{"compound": "ZnRh2Mg", "space_group": "No. 225", "method": "DFT (r2SCAN)", "density [g/cm³]": 8.803, "mean distance to the nearest neighbour [Å]": 2.626, "lattice constant a [Å]": 6.064, "mean distance from the Zn site to its 8 nearest neighbours [Å]": 2.626}
{"compound": "ZrSc2Al9", "space_group": "P-3m1", "method": "DFT (r2SCAN)", "density [g/cm³]": 3.446, "mean distance to the nearest neighbour [Å]": 2.878, "lattice constant a [Å]": 5.775, "lattice constant c [Å]": 7.073, "mean distance from Sc to its 12 nearest neighbours [Å]": 2.886, "mean distance from Zr to its 12 nearest neighbours [Å]": 2.891}
{"compound": "CoIn2SnBi", "space_group": "P3m1", "method": "DFT (r2SCAN)", "density [g/cm³]": 8.289, "mean distance to the nearest neighbour [Å]": 2.715, "lattice constant a [Å]": 4.201, "lattice constant c [Å]": 8.076, "mean distance from the Co site to its 7 nearest neighbours [Å]": 2.654}
{"compound": "ZrNi4Au", "space_group": "F-43m", "method": "DFT (r2SCAN)", "density [g/cm³]": 11.17, "mean distance to the nearest neighbour [Å]": 2.527, "lattice constant a [Å]": 6.775, "mean distance from the Zr site to its 16 nearest neighbours [Å]": 2.841}
{"compound": "InHgCsF6", "space_group": "No. 149", "method": "DFT (r2SCAN)", "density [g/cm³]": 4.819, "mean distance to the nearest neighbour [Å]": 2.216, "lattice constant a [Å]": 5.966, "lattice constant c [Å]": 6.285, "mean distance from the F site to its 2 nearest neighbours [Å]": 2.201}
{"compound": "Cd2ZnF6", "space_group": "P-3m1", "method": "DFT (r2SCAN)", "density [g/cm³]": 6.515, "mean distance to the nearest neighbour [Å]": 2.103, "lattice constant a [Å]": 5.789, "lattice constant c [Å]": 3.549, "mean distance from the Cd site to its 12 nearest neighbours [Å]": 2.610}
{"compound": "Ca4KSb3", "space_group": "No. 123", "method": "DFT (r2SCAN)", "density [g/cm³]": 2.903, "mean distance to the nearest neighbour [Å]": 3.256, "lattice constant a [Å]": 5.299, "lattice constant c [Å]": 11.51, "mean distance from the Ca site to its 9 nearest neighbours [Å]": 3.506}
{"compound": "HfPtS2Se2", "space_group": "P3m1", "method": "r2SCAN+D3(BJ)", "density [g/cm³]": 7.500, "mean distance to the nearest neighbour [Å]": 2.509, "lattice constant a [Å]": 3.652, "lattice constant c [Å]": 11.42, "mean distance from the Hf site to its 6 nearest neighbours [Å]": 2.596}
{"compound": "InAl2Ag3Zr6", "space_group": "No. 65", "method": "DFT (r2SCAN)", "density [g/cm³]": 7.244, "mean distance to the nearest neighbour [Å]": 2.990, "lattice constant a [Å]": 4.363, "lattice constant b [Å]": 13.10, "lattice constant c [Å]": 8.340, "mean distance from Al to its 12 nearest neighbours [Å]": 3.032}
{"compound": "GaIr2W", "space_group": "No. 123", "method": "DFT (PBEsol)", "density [g/cm³]": 18.61, "mean distance to the nearest neighbour [Å]": 2.660, "lattice constant a [Å]": 2.815, "lattice constant c [Å]": 7.184, "mean distance from the W site to its 12 nearest neighbours [Å]": 2.754}
{"compound": "Hf3ZrN4", "space_group": "No. 139", "method": "DFT (r2SCAN)", "density [g/cm³]": 12.11, "mean distance to the nearest neighbour [Å]": 2.256, "lattice constant a [Å]": 4.542, "lattice constant c [Å]": 9.077, "mean distance from the Hf site to its 6 nearest neighbours [Å]": 2.267}
{"compound": "Pb5SnSi2", "space_group": "No. 82", "method": "DFT (r2SCAN)", "density [g/cm³]": 7.239, "mean distance to the nearest neighbour [Å]": 2.767, "lattice constant a [Å]": 6.547, "lattice constant c [Å]": 12.96, "mean distance from the Pb site to its 4 nearest neighbours [Å]": 2.861}
{"compound": "WAl", "space_group": "P-1", "method": "DFT (r2SCAN)", "density [g/cm³]": 11.53, "mean distance to the nearest neighbour [Å]": 2.689, "lattice constant a [Å]": 2.718, "lattice constant b [Å]": 2.720, "lattice constant c [Å]": 4.286, "mean distance from the Al site to its 12 nearest neighbours [Å]": 2.822}
{"compound": "AlRuPdIn", "space_group": "F-43m", "method": "DFT (r2SCAN)", "density [g/cm³]": 9.486, "mean distance to the nearest neighbour [Å]": 2.708, "lattice constant a [Å]": 6.254, "mean distance from the Al site to its 8 nearest neighbours [Å]": 2.708}
{"compound": "LiSrBa", "space_group": "No. 107", "method": "DFT (r2SCAN)", "density [g/cm³]": 2.656, "mean distance to the nearest neighbour [Å]": 3.735, "lattice constant a [Å]": 4.349, "lattice constant c [Å]": 15.33, "mean distance from the Li site to its 8 nearest neighbours [Å]": 3.765}
{"compound": "PtSnTe3S", "space_group": "P3m1", "method": "rVV10", "density [g/cm³]": 7.447, "mean distance to the nearest neighbour [Å]": 2.807, "lattice constant a [Å]": 4.117, "lattice constant c [Å]": 11.07, "mean distance from the Sn site to its 6 nearest neighbours [Å]": 2.902}